When gaseous TaF5(PMe3) (name: pentafluoro(trimethylphosphine)tantalum) is calculated with ωB97M-V without VV10//ωB97X-D3(BJ), the permanent dipole moment is 6.40 D.